Simulation summary

BeBa<sub>2</sub>Si<sub>3</sub> in Imm2, orthorhombic by anisotropic Eliashberg theory in PBEsol => T<sub>c</sub> (aniso. Eliashberg) 0.7 K
SrIF (strontium fluoride iodide) in Pnma, orthorhombic by HSE06 hybrid DFT => calculated min. direct gap 5.18 eV
rock-salt germanium(II) telluride by HSE06 hybrid DFT => calculated E<sub>g</sub> 0.39 eV [expt.: GeTe (amorphous): optical gap 0.7 eV (amorphous)]
KCaCl3 in R3m by HSE06 hybrid DFT => net magnetization 0.00 μ_B/atom